Calculated properties

- decomposition of Si3H8* to SiH3SiH2SiH2* + H* over silicon-terminated TaSi2(10-12) with preadsorbed chlorine (9.2 atoms/nm²), supercell area of 1.53 nm²: r2SCAN+rVV10//rev-vdW-DF2 (remark: the same calculation in rev-vdW-DF2 missed its lab check on clean surfaces' barriers; the surface itself rearranges; an adsorbed state may be short-lived; it may split as it lands; the layer has a lower arrangement that the search missed; the layer rearranges into a higher form than its reference, and a lower one may exist; may include a further rebuilding of the surface; the layer is metastable; getting through the layer probably has a higher barrier) barrier height from the adsorbed reactant to the transition state 1.08 eV
- MoCl5(a) → MoCl4(a) + Cl(a) on the Mo(321) surface with a preadsorbed silicon density of 5.4 atoms/nm², supercell area of 1.11 nm²: harmonic transition-state theory on r2SCAN+rVV10//rev-vdW-DF2 (remark: the same calculation in rev-vdW-DF2 missed its lab check on clean surfaces' barriers; may be too fast, as any rise to the separated fragments isn't counted) log10 of the reactive sticking coefficient at 300 °C 0.0
- 2H-AlN, pair made of C incorporated on the N sublattice and C incorporated on the N sublattice, charge -1, spin 1/2, about Cs symmetry, nucleus: Al with 3 N at 1.90 to 1.91 Å and 1 C at 1.96 Å, 4.71 Å from the atom with the most spin: HSE06 (remark: the sign means little, as η is near 1) aluminum-27 nuclear quadrupole coupling eQV_zz/h 1.36 MHz, electric field gradient asymmetry parameter 0.94
- NbSi2 (P6222, hexagonal), O at a vacancy trap on the Nb sublattice, O coordinated by 3 Si, vacancy formation energy included, O referenced to O2 gas and removed Nb to elemental Nb: r2SCAN+rVV10 on rescaled r2SCAN geometries (remark: not checked against measurements) dissolution energy neglecting zero-point vibrations 1.96 eV, heat of solution with the ZPE correction calculated in r2SCAN 1.99 eV